With r2SCAN meta-GGA, we obtain for an In atom (neighbours O at 2.07, 2.16, 2.21 and 2.21 Å; nearest metal In at 3.08 Å; 1.99 Å from the defect) with the most spin in its sphere at an O vacancy (charge +1; the missing O was bonded to 3 In and 1 Ga; nearest metals In at 2.0 Å, In at 2.1 Å, In at 2.4 Å, Ga at 2.4 Å and Ga at 2.9 Å) in amorphous InGaZnO4 (remark: not checked against measurements; a learned potential made the glass; this method's Ga and In couplings were 30 to 70% too small in two measured radicals; the isotropic part lacks core polarization; this form is never the stable one in HSE06) an isotropic hyperfine parameter a for In-115 of 4374 MHz, a principal hyperfine parameter Aii of ¹¹⁵In (smallest in magnitude) of 4278 MHz, an intermediate-magnitude principal value of the ¹¹⁵In hyperfine tensor of 4282 MHz and a principal ¹¹⁵In hyperfine coupling constant of greatest magnitude of 4562 MHz.

With HSE06 on r2SCAN geometries, we obtain for an In atom (neighbours O at 2.07, 2.09, 2.15, 2.25, 2.40 and 2.47 Å; nearest metal Zn at 3.03 Å; 4.48 Å from the defect) at an O vacancy (charge +1; the missing O was bonded to 3 In and 1 Zn; nearest metals In at 1.4 Å, In at 2.5 Å, In at 2.6 Å, Zn at 2.6 Å and Zn at 3.6 Å) in amorphous indium gallium zinc oxide with an atomic ratio of In:Ga:Zn = 2:1:1 (remark: not checked against measurements; a learned potential made the glass; it may ionize in a larger cell; this method's Ga and In couplings were 30 to 70% too small in two measured radicals; the isotropic part lacks core polarization; this form is never the stable one in HSE06) an isotropic hyperfine parameter a for In-115 of 169 MHz, a principal hyperfine parameter Aii of ¹¹⁵In (smallest in magnitude) of 165 MHz, an intermediate-magnitude principal value of the ¹¹⁵In hyperfine tensor of 165 MHz and a principal ¹¹⁵In hyperfine coupling constant of greatest magnitude of 178 MHz.

Calculations on an In atom (neighbours O at 2.07, 2.10, 2.13, 2.17, 2.19 and 2.37 Å; nearest metal Ga at 3.09 Å; 5.01 Å from the defect) at an O vacancy (charge +1; the missing O was bonded to 3 In and 1 Ga; nearest metals In at 2.1 Å, In at 2.1 Å, Ga at 2.4 Å, In at 2.6 Å and In at 3.6 Å) in amorphous indium-gallium oxide (3:1 In:Ga) with LAK on r2SCAN geometries (remark: not checked against measurements; a learned potential made the glass; it may ionize in a larger cell; the isotropic part lacks core polarization; this form is never the stable one in HSE06) yield an isotropic hyperfine parameter a for In-115 of 99.0 MHz, a principal hyperfine parameter Aii of ¹¹⁵In (smallest in magnitude) of 95.0 MHz, an intermediate-magnitude principal value of the ¹¹⁵In hyperfine tensor of 95.0 MHz and a principal ¹¹⁵In hyperfine coupling constant of greatest magnitude of 106 MHz.

With HSE06 on r2SCAN geometries, we obtain for an In atom (neighbours O at 2.04, 2.12, 2.17, 2.21 and 2.25 Å; nearest metal In at 3.13 Å; 3.01 Å from the defect) at an O vacancy holding one H (charge 0; as H on metal; the missing O was bonded to 3 In and 1 Ga; nearest metals In at 2.2 Å, Ga at 2.5 Å, In at 2.7 Å, In at 2.9 Å and Zn at 3.4 Å) in amorphous indium gallium zinc oxide with an atomic ratio of In:Ga:Zn = 5:1:6 (remark: not checked against measurements; a learned potential made the glass; it may ionize in a larger cell; this method's Ga and In couplings were 30 to 70% too small in two measured radicals; the isotropic part lacks core polarization; this form is never the stable one in HSE06) an isotropic hyperfine parameter a for In-115 of 84.0 MHz, a principal hyperfine parameter Aii of ¹¹⁵In (smallest in magnitude) of 81.0 MHz, an intermediate-magnitude principal value of the ¹¹⁵In hyperfine tensor of 81.0 MHz and a principal ¹¹⁵In hyperfine coupling constant of greatest magnitude of 91.0 MHz.